Calculated properties

## amorphous InGaZnO4 (cooled at 3 K/ps), O atom (bonded to 2 In and 1 Zn; 3.06 Å from the defect) at an O vacancy (charge +2; the missing O was bonded to 1 In, 1 Ga and 1 Zn; nearest metals Ga at 2.2 Å, In at 2.3 Å, Zn at 2.3 Å, Zn at 2.7 Å and Zn at 3.2 Å)
r2SCAN results
remark: such values missed their lab check; a learned potential made the glass
C_Q(¹⁷O): 4.65 MHz
electric field gradient asymmetry parameter: 0.29